## H2_i molecule in a-In-Ga-Zn-O at an In:Ga:Zn atomic ratio of 5:1:6, void-adjacent site average
DFT-HSE06 results
remark: a learned potential made the glass; not checked against measurements
lowest single-hop barrier (charge 0, from H2 to one H on metal and a hydroxyl): 0.43 eV
lowest single-hop barrier (charge 0, H2 moves to another place): 1.06 eV

## O-site vacancy in amorphous quaternary In–Ga–Zn–O, In:Ga:Zn = 3:1:2, avg. over sites
DFT-r2SCAN results
remark: a learned potential made the glass; not checked against measurements
lowest single-hop barrier (charge +2, the vacancy moves): 0.59 eV

## hydrogen interstitial in a-InGaZnO4, average of 3 sites, each surrounded by 1 Ga + 1 Zn
DFT-HSE06 results
remark: a learned potential made the glass; not checked against measurements; in r2SCAN it would probably ionise first at some sites; a larger cell would probably lower r2SCAN's barrier at most sites
lowest single-hop barrier (charge -1, from H on metal to a hydroxyl): 1.49 eV

## O-site vacancy in amorphous quaternary In–Ga–Zn–O, In:Ga:Zn = 1:3:2, avg. over sites
DD-PBE0 results
remark: a learned potential made the glass; not checked against measurements; in r2SCAN it would probably ionise first at most sites; a larger cell would probably lower r2SCAN's barrier at some sites
lowest single-hop barrier (charge 0, the vacancy moves): 1.40 eV

## O-site vacancy in amorphous quaternary In–Ga–Zn–O, In:Ga:Zn = 1:3:6, averaged over 3 sites with 1 In and 3 Zn around the O site
DFT-HSE06 results
remark: a learned potential made the glass; not checked against measurements
lowest single-hop barrier (charge +2, the vacancy moves): 0.79 eV

## O vacancy occupied by a single H atom in a-In2O3, 5-site average, 3 In around the site
DFT-HSE06 results
remark: a learned potential made the glass; not checked against measurements; in r2SCAN it would probably ionise first at some sites
lowest single-hop barrier (charge +1, from H on metal to a hydroxyl): 1.11 eV

## interstitial hydrogen in amorphous indium gallium zinc oxide (In:Ga:Zn = 2:2:1), site-averaged (n = 3), hydroxyl O bound to 1 Ga and 1 Zn
DFT-HSE06 results
remark: a learned potential made the glass; not checked against measurements
lowest single-hop barrier (charge +1, the proton moves to another O): 0.76 eV

## interstitial hydrogen in amorphous indium gallium zinc oxide (In:Ga:Zn = 1:1:2), avg. over sites
HSE06 (relaxed in HSE06) results
remark: a learned potential made the glass; not checked against measurements
lowest single-hop barrier (charge +1, the proton moves to another O): 0.72 eV